| formula | case | theory | remark | result |
|---|---|---|---|---|
| free pair of neutral boron and strontium atoms | head-on impact, CM-frame energies, lowest electronic state obtained | scalar-relativistic CCSD(T) | not checked against measurements | distance of closest approach at 1 eV 1.970 Å; distance of closest approach at 3 eV 1.759 Å; distance of closest approach at 10 eV 1.384 Å; distance of closest approach at 30 eV 1.093 Å; distance of closest approach at 100 eV 0.818 Å; distance of closest approach at 300 eV 0.576 Å |
| bare Ru(0001) | reaction Ru(EtCp)2 → C14H17Ru* + H* (by C-H scission; Ru(EtCp)2 = bis(ethylcyclopentadienyl)ruthenium) at a full inhibitor layer of 2,2,6,6-tetramethyl-3,5-heptanedione (enol) (bound by Hthd → C11H19O2* + ½ H2; 1.9 per nm²), less one molecule per cell,, 1.57 nm² cell | optB88-vdW//r2SCAN+rVV10 | not checked against measurements; the inhibitors move aside, over an unknown barrier | ETS − E(separated reactants) -0.35 eV; reaction barrier from the adsorbed state 0.86 eV; ΔETS, inhibited minus uninhibited surface, each at its best site 1.33 eV; reaction energy to the adsorbed products, relative to the separated reactants -1.06 eV |